Computed values

When a (10-12)-oriented trigonal ZnPtSbO6 surface [P-31c] (terminated by 2 O, with 2 O and PtSb beneath) is calculated with DFT (r2SCAN), the isotropic surface stress f (tensile positive) is 1.7 N/m.